amorphous SiO2 slab with an areal density of 4.1 OH per nm², etch step (*O)SiF3 + HF(g) + NH3(g) → *OH + NH3(g) + SiF4(g) (HF breaking the last Si-O back bond, with NH3 as the proton's relay; once the site has reacted with 2 HF), at a site where one Si atom starts bonded to F at 1.57, F at 1.57, F at 1.57, O at 1.59 Å, 1.45 nm² cell; HSE06-D3(BJ)//r2SCAN+rVV10 (remark: r2SCAN+rVV10 missed its lab check on barriers; a higher saddle may lie on the way; a lower path may exist; a structure isn't fully relaxed; one patch of a glass that a learned potential made; one site of one small amorphous model; the saddle covers only a later part of the step; the saddle may be that of another motion; the surface is metastable, as it has a lower form); TS energy relative to separated reactants: -0.74 eV